Calculations on the band of the rock of CH3 bonded to N (the highest in wavenumber of 3 such; 3 modes per cell) at the reacting site after the step Zr-O-H* + Hf(NMe2)4 → Zr-O-Hf(NMe2)3* + HNMe2 (earlier: ZrCl4 binds at O-H and loses Cl as HCl, then H2O replaces the grafted group's Cl with OH, releasing HCl (three times)) on α-cristobalite SiO2(101) surface with 4.9 single silanol groups per nm² (simulation cell of 1.6 nm²) with rev-vdW-DF2 (remark: not checked against measurements; the product may have lower forms) yield an infrared intensity per cell for polarization perpendicular to the surface of 35 km/mol.